(0001) slab in vacuum with 7 cation layers cleaved from bulk wurtzite ZnO (space group P6_3mc), 2 × 2, OH⁻ and H⁺ adsorbed on the positive and negative faces respectively, 2 of each per cell, 1 Be for Zn per 36 Å² cell in the outermost cation layer on the positive side / r2SCAN+rVV10 (remark: this method missed its lab check) / segregation energy per Be atom from the film center, negative if favored -0.185 eV per Be